La$_{3}$Sb$_{2}$P [P$\bar{3}$m1, #164], no spin by r²SCAN+rVV10 → crystal density 5.93 g/cc, crystal binding energy relative to isolated atoms 5.23 eV/atom, electronic density of states at the Fermi level N(E$_{F}$) 0.083 per eV per atom
Fe$_{3}$Mg$_{4}$SrP$_{16}$O$_{48}$ [P$\bar{1}$, #2] by r²SCAN+U → crystal density 2.99 g/cc, E$_{compound}$ − E$_{competing}$ phases 21 meV/atom
MnAl5 [P-62m] by r²SCAN → crystal density 3.53 g/cc, E$_{compound}$ − E$_{competing}$ phases 62 meV/atom, crystal binding energy relative to isolated atoms 3.62 eV/atom, electronic density of states at the Fermi level N(E$_{F}$) 0.41 per eV per atom
layered perovskite potassium tetrafluorozincate by r²SCAN+rVV10 → crystal density 3.47 g/cc, E$_{compound}$ − E$_{competing}$ phases -3 meV/atom, crystal binding energy relative to isolated atoms 3.90 eV/atom
Ca3Sc(BO3)3 [R-3] by r²SCAN → crystal density 3.06 g/cc, E$_{compound}$ − E$_{competing}$ phases 24 meV/atom, crystal binding energy relative to isolated atoms 6.57 eV/atom
ScBi$_{7}$Ge$_{8}$Te$_{20}$ [P3m1, #156] by r²SCAN+D4 → crystal density 6.84 g/cc, E$_{compound}$ − E$_{competing}$ phases 46 meV/atom
TiFe$_{2}$Ca$_{3}$O$_{8}$ [P2$_{1}$, #4] by r²SCAN+U → crystal density 4.02 g/cc, E$_{compound}$ − E$_{competing}$ phases 9 meV/atom
Cs<sub>24</sub>Pr<sub>7</sub>AlO<sub>24</sub> [Cm] by PBEsol → crystal density 5.04 g/cc, E$_{compound}$ − E$_{competing}$ phases 72 meV/atom
ordered CoSn$_{0.0625}$Si$_{0.9375}$ [Fm$\bar{3}$m, #225] by r²SCAN → crystal density 7.09 g/cc, E$_{compound}$ − E$_{competing}$ phases 201 meV/atom, crystal binding energy relative to isolated atoms 4.90 eV/atom, electronic density of states at the Fermi level N(E$_{F}$) 0.41 per eV per atom
CoFeSi [Pnma, #62] by r²SCAN → crystal density 7.17 g/cc, E$_{compound}$ − E$_{competing}$ phases 128 meV/atom, crystal binding energy relative to isolated atoms 4.95 eV/atom, electronic density of states at the Fermi level N(E$_{F}$) 0.64 per eV per atom
RhB26N27 [Cm] by r²SCAN+rVV10 → crystal density 2.65 g/cc, E$_{compound}$ − E$_{competing}$ phases 73 meV/atom, crystal binding energy relative to isolated atoms 6.83 eV/atom
magnesium zirconate [R3c, #161] by r²SCAN+rVV10 → crystal density 4.76 g/cc, E$_{compound}$ − E$_{competing}$ phases 55 meV/atom, crystal binding energy relative to isolated atoms 6.70 eV/atom